crystal & method & remark & result \\
\hline
PbS(100)/FeAs$_{2}$(101) interface & r2SCAN+rVV10 & - & W$_{sep}$ 1.00 J m⁻²; smallest cross-interface atomic separation 2.53 Å; interfacial dipole -0.868 eV \\
In(001)/NiSb$_{2}$(101) interface & r2SCAN+rVV10 & - & W$_{sep}$ 1.17 J m⁻²; smallest cross-interface atomic separation 2.64 Å; work function difference (In minus NiSb$_{2}$) -0.831 eV \\
MgSiN$_{2}$(100)/CuInSe$_{2}$(110) interface, lattice match 2 & r2SCAN+rVV10 & - & W$_{sep}$ 1.02 J m⁻²; smallest cross-interface atomic separation 1.96 Å; interfacial dipole -0.771 eV \\
RbI(100)/monoclinic BiVO$_{4}$(010) interface & r2SCAN+rVV10 & - & W$_{sep}$ 0.497 J m⁻²; smallest cross-interface atomic separation 2.91 Å; interfacial dipole -1.11 eV \\
Pnma CuSbS2(001) on P-3m1 SrZn2As2(0001) & r2SCAN+rVV10 & - & W$_{sep}$ 0.593 J m⁻²; smallest cross-interface atomic separation 2.49 Å; interfacial dipole -0.558 eV \\
P-3m1 HfS2(0001) on P42/mnm SnO2(100), fit 2 & r2SCAN+rVV10 & - & W$_{sep}$ 0.297 J m⁻²; smallest cross-interface atomic separation 3.05 Å; interfacial dipole -0.398 eV \\
Ag(110)/MgV$_{2}$O$_{6}$(001) interface & r2SCAN+rVV10 & this method failed a lab check: work of separation & W$_{sep}$ 0.679 J m⁻² \\
Ti$_{2}$O$_{3}$(0001)/CdZnTe$_{2}$(100) [zincblende (110)] interface & r2SCAN+rVV10 & this method failed a lab check: work of separation & W$_{sep}$ 1.08 J m⁻² \\